Computed values

Crystal	Case	Functional	Remark	Rice-Wang embrittlement energy per antisite atom, negative if embrittling, antisite atom at the most stable site of either fracture surface [eV]
Ni substituting for Si at the Σ5 (310)[001] symmetric tilt grain boundary in fluorite NiSi2	one antisite atom per 0.92 nm²	RPBE	not checked against measurements; the fracture surfaces are metastable; the cut leaves faces that lie above the crystal's plain ones	-0.06